First-principles data

Crystal & Symmetry & Case & Method & Remark & Result \\
\hline
zinc indium gallium oxide (ZnInGaO4) & R3m & aluminum incorporated on the zinc sublattice, orientationally averaged, ordered configuration, 1×10²⁰ cm⁻³ defects in the +1 charge state, without scattering by free carriers & PBEsol (partly with r²SCAN force constants) + T-matrix and Boltzmann transport & the same calculation in r2SCAN missed its lab check on dopants that give free carriers; the real, disordered material conducts heat much less well & phonon thermal conductivity at 300 K with the defect's mass mismatch but unchanged force constants 22.2 W m⁻¹ K⁻¹ \\
gaseous BEt2 & - & name: diethylboron & PBE0-D3(BJ)//ωB97X-D3(BJ) & not checked against measurements & ionisation energy (vertical) 7.15 eV; vertical electron affinity -0.06 eV; adiabatic electron affinity 0.10 eV; VDE of the anion 0.31 eV \\